First-principles data

With r²SCAN, we obtain for a neutral Al vacancy (next to 4 As) in GaAl3PAs3 (space group P3m1) (32-atom cell) a mean outward shift of the defect site's first shell of neighbours of -0.043 Å and a largest shift of a host atom of 0.046 Å.
With r²SCAN+D3(BJ), we obtain for a neutral S vacancy (site 4 of 4) in TaSn3S8 (space group P2/m) (24-atom cell) a mean outward shift of the defect site's first shell of neighbours of -0.029 Å and a largest shift of a host atom of 0.368 Å.
With r²SCAN, we obtain for the v_Zr× defect in ordered Hf₀.₆Zr₀.₂Ti₀.₂N (space group R3m) (40-atom cell) a mean outward shift of the defect site's first shell of neighbours of 0.065 Å and a largest shift of a host atom of 0.085 Å.
With GGA-PBEsol, we obtain for the Co_Ni× defect (13-fold site) in Ti₃Co₄Ni₂Al₃ (space group P4mm) (48-atom cell) a mean outward shift of the defect site's first shell of neighbours of -0.002 Å and a largest shift of a host atom of 0.292 Å.
With r²SCAN, we obtain for the v_Zn× defect (site 1 of 3) in ordered CaZn₂Ge₀.₅Si₁.₅ (space group P4̄m2) (30-atom cell) a mean outward shift of the defect site's first shell of neighbours of -0.042 Å and a largest shift of a host atom of 0.100 Å.
With r²SCAN, we obtain for a neutral Ga vacancy in Zr4GaAl (space group P4/mcc) (24-atom cell) a mean outward shift of the defect site's first shell of neighbours of 0.003 Å and a largest shift of a host atom of 0.055 Å.
Calculations on the v_Se× defect (next to 2 Cd, 1 Mg and 1 Zn) in MgCdZnSe₃ (space group Cm) (36-atom cell) with r²SCAN yield a mean outward shift of the defect site's first shell of neighbours of -0.243 Å and a largest shift of a host atom of 0.714 Å.
Calculations on the v_Zn× defect (site 3 of 4) in Zn₇SSe₆ (space group Imm2) (28-atom cell) with r²SCAN yield a mean outward shift of the defect site's first shell of neighbours of -0.109 Å and a largest shift of a host atom of 0.182 Å.
Calculations on the v_Si× defect (site 3 of 3) in ordered Sn₀.₀₆₂₅Ge₀.₇₅Si₀.₁₈₇₅ (space group Pm) (32-atom cell) with r²SCAN yield a mean outward shift of the defect site's first shell of neighbours of -0.549 Å and a largest shift of a host atom of 2.081 Å.
With r²SCAN, we obtain for the Y_Al× defect in Y₃FeAl₃Sn₂ (space group P6̄2m) (27-atom cell) a mean outward shift of the defect site's first shell of neighbours of 0.084 Å and a largest shift of a host atom of 0.115 Å.
With r²SCAN, we obtain for a neutral Na-on-Sr antisite in NaSr2RuO6 (space group P21/c) (40-atom cell) a mean outward shift of the defect site's first shell of neighbours of 0.026 Å and a largest shift of a host atom of 0.130 Å.
With r²SCAN, we obtain for the Co_In× defect in Y₈CoIn₃ (space group P6₃mc) (24-atom cell) a mean outward shift of the defect site's first shell of neighbours of -0.092 Å and a largest shift of a host atom of 0.540 Å.
Calculations on a neutral N vacancy in Al8NP7 (space group P-4m2) (64-atom cell) with r²SCAN yield a mean outward shift of the defect site's first shell of neighbours of 0.178 Å and a largest shift of a host atom of 0.192 Å.
Calculations on the Co_Ac× defect in Ac₂CoSnO₆ (space group C2/m) (30-atom cell) with r²SCAN (remark: not the ground state) yield a mean outward shift of the defect site's first shell of neighbours of -0.097 Å and a largest shift of a host atom of 0.222 Å.
With r²SCAN+D3(BJ), we obtain for the v_S× defect (site 2 of 3) in ordered WS₁.₅Te₀.₅ (space group P2/m) (24-atom cell) a mean outward shift of the defect site's first shell of neighbours of -0.051 Å and a largest shift of a host atom of 0.074 Å.
Calculations on a neutral C vacancy (next to 3 Hf and 3 Ti) in TiHf2C2N (space group P3m1) (24-atom cell) with r²SCAN yield a mean outward shift of the defect site's first shell of neighbours of 0.090 Å and a largest shift of a host atom of 0.130 Å.
With HSE, we obtain for the v_Mg× defect in MgPbSnS₃ (space group P3m1) (24-atom cell) a mean outward shift of the defect site's first shell of neighbours of 0.231 Å and a largest shift of a host atom of 0.315 Å.
With r²SCAN, we obtain for the v_Ga× defect (site 2 of 3) in InGa₃Al₃Sb₇ (space group P1) (28-atom cell) a mean outward shift of the defect site's first shell of neighbours of -0.295 Å and a largest shift of a host atom of 0.440 Å.
With r²SCAN, we obtain for the v_Ge× defect (site 3 of 5) in SnGe₅Si₈ (space group R3m) (42-atom cell) (remark: doubtful: a label or description may not fit the structure that was computed) a mean outward shift of the defect site's first shell of neighbours of -0.612 Å.
With r²SCAN, we obtain for the v_La× defect in LaPt₂Zn₂ (space group P4/mmm) (30-atom cell) a mean outward shift of the defect site's first shell of neighbours of -0.021 Å and a largest shift of a host atom of 0.151 Å.
With r²SCAN, we obtain for the Ru_P× defect (9-fold site) in YRu₆P₄ (space group P6̄m2) (33-atom cell) a mean outward shift of the defect site's first shell of neighbours of 0.008 Å and a largest shift of a host atom of 0.049 Å.
Calculations on the v_C× defect (site 3 of 4) in Zr₇TaC₄N₄ (space group Pm) (32-atom cell) with r²SCAN yield a mean outward shift of the defect site's first shell of neighbours of 0.070 Å and a largest shift of a host atom of 0.137 Å.
Calculations on the v_Eu× defect in EuRhSi₃ (space group I4mm) (25-atom cell) with GGA-PBEsol yield a mean outward shift of the defect site's first shell of neighbours of -0.023 Å and a largest shift of a host atom of 0.065 Å.
Calculations on the v_S× defect in Hf₂S₃ (space group R3̄) (30-atom cell) with r²SCAN yield a mean outward shift of the defect site's first shell of neighbours of -0.012 Å and a largest shift of a host atom of 0.068 Å.
Calculations on the v_Se× defect (site 3 of 4) in Hf₃PtSe₈ (space group C2/m) (36-atom cell) with r²SCAN+D3(BJ) yield a mean outward shift of the defect site's first shell of neighbours of 0.431 Å and a largest shift of a host atom of 0.521 Å.
Calculations on the P_As× defect (site 2 of 3) in ordered GaP₀.₆₂₅As₀.₃₇₅ (space group P1) (32-atom cell) with r²SCAN yield a mean outward shift of the defect site's first shell of neighbours of -0.060 Å and a largest shift of a host atom of 0.066 Å.
With r²SCAN, we obtain for the Va_Ga× defect in VNi₂Ga (space group P6₃/mmc) (32-atom cell) a mean outward shift of the defect site's first shell of neighbours of -0.103 Å and a largest shift of a host atom of 0.105 Å.
With HSE, we obtain for the Si_Ge× defect in In₂GeSiO₇ (space group Cm) (44-atom cell) a mean outward shift of the defect site's first shell of neighbours of -0.103 Å and a largest shift of a host atom of 0.151 Å.
Calculations on a neutral Ir vacancy in Ru2IrNiAl4 (space group R-3m) (32-atom cell) with r²SCAN yield a mean outward shift of the defect site's first shell of neighbours of -0.063 Å and a largest shift of a host atom of 0.065 Å.
Calculations on the v_Ti× defect (site 2 of 2) in Ta₂Ti₃C₅ (space group R3̄m) (40-atom cell) with r²SCAN yield a mean outward shift of the defect site's first shell of neighbours of 0.066 Å and a largest shift of a host atom of 0.074 Å.
With GGA-PBEsol, we obtain for a neutral Co-on-Nb antisite (next to 12 Co and 4 Nb) in Nb3Co8Al (space group P3m1) (36-atom cell) a mean outward shift of the defect site's first shell of neighbours of -0.044 Å and a largest shift of a host atom of 0.186 Å.
Calculations on the In_Ga× defect (site 2 of 2) in InGa₂P₃ (space group Pmn2₁) (24-atom cell) with r²SCAN yield a mean outward shift of the defect site's first shell of neighbours of 0.134 Å and a largest shift of a host atom of 0.147 Å.